Computed values

When Li2IrGa in F-43m, cubic is calculated with SevenNet-l3i5 (machine-learned potential), the lowest zone-center optical phonon frequency (negative if imaginary) is 181.3 cm-1. We ran DFT-PBEsol on SrZnF4 in P4/mmm, tetragonal and found that its lowest zone-center optical phonon frequency (negative if imaginary) is -93.62 cm-1, its direction-averaged optical dielectric constant is 2.593, its mean long-wavelength refractive index is 1.610 and its optical anisotropy Δn (n_e − n_o) is 0.003. Experiment gives SrZnF4 (I41/a) a refractive index of 1.455 (at 589 nm, mean index of uniaxial crystal).